Simulation summary

- amorphous InGaZnO4, In atom (neighbours O at 2.10, 2.12, 2.16, 2.19, 2.22 and 2.39 Å; nearest metal In at 3.21 Å), defect-free, quenched sample 2: LAK ΔSCF on r2SCAN geometries (remark: not checked against measurements; a learned potential made the glass) ΔBE(In 3d) relative to the In mean in the defect-free film -0.11 eV